Computed values

rhombohedral HfSc2N2 (space group R-3m) / r²SCAN / max. atomic moment 0.15 Bohr magnetons / saturation magnetisation μ_0M_s 0.00 T / magnitude of the spin polarization at the Fermi level 0.00 % / lowest energy among non-FM spin configurations, referenced to FM -24.6 meV per magnetic atom
cubic BiAgMg (110) (space group F-43m) / r2SCAN+rVV10 / vacuum work function 4.13 eV
Nb2Mn3Os (space group P63/mmc) / r2SCAN+rVV10 / max. atomic moment 2.67 Bohr magnetons / saturation magnetisation μ_0M_s 0.00 T / magnitude of the spin polarization at the Fermi level 0.00 % / lowest energy among non-FM spin configurations, referenced to FM -124 meV per magnetic atom
cubic antiperovskite Ca3PN / AFQMC on cohesion (with the RPA's size correction) / atomisation energy per atom calculated with AFQMC 3.871 eV per atom / relative correlation contribution to the cohesive energy 43 %
half-Heusler ScPdBi (space group F-43m) / r²SCAN / volume per atom 22.6 A^3/atom
tetragonal Mg2KCs2F7 (space group I4/mmm) / diffusion Monte Carlo on cohesion (with LDA's fixed nodes) / diffusion Monte Carlo cohesive energy 4.43 eV per atom
Sc3Rh4Cd (space group R-3m) / r²SCAN / ρ 8.36 g/cm³ / energy relative to the most stable decomposition products 1 meV atom⁻¹ / cohesive energy (E_coh) 5.26 eV per atom / DOS(EF) 0.25 per eV per atom
tetragonal ZnCdSe2 (space group P-4m2) / r2SCAN+rVV10 / shear modulus of elasticity 20 GPa / E-modulus 55 GPa
monoclinic Bi3LaS6 (space group P21/m) / r2SCAN+rVV10 / ρ 6.45 g/cm³ / energy relative to the most stable decomposition products 17 meV atom⁻¹ / cohesive energy (E_coh) 4.00 eV per atom
cubic ZrCa6S8 (space group Fm-3m) / r²SCAN / formation energy per atom -2.33 eV per atom
MnFe7 (space group Fm-3m) / r²SCAN / ρ 7.44 g/cm³ / energy relative to the most stable decomposition products 123 meV atom⁻¹ / cohesive energy (E_coh) 4.36 eV per atom / DOS(EF) 0.71 per eV per atom
monoclinic PaLi3Se4 (space group P2/c) / r²SCAN / volume per atom 22.2 A^3/atom
monoclinic As4Se4 (tetraarsenic tetraselenide) (space group P21/c), (011)-oriented surface / r2SCAN+rVV10 / surface energy σ 0.19 J/m2
FeSi-type OsSi (space group P213), (210) surface / r²SCAN / surface energy σ 2.52 J/m2
tetragonal NbZr2H6 (space group I4/mmm) / r²SCAN / shear modulus of elasticity 25 GPa / E-modulus 72 GPa
monoclinic TaFeLaCaO6 (space group Pc) / r2SCAN+U / ρ 6.75 g/cm³ / energy relative to the most stable decomposition products -3 meV atom⁻¹